DFT results

When a neutral N vacancy (site 1 of 2) in β-Si3N4 (space group P63/m) (42-atom cell) is calculated with DFT-LDA, the net spin magnetic moment per cell is 1 Bohr magnetons and the largest local magnetic moment (spin contribution) is 0.258 Bohr magnetons.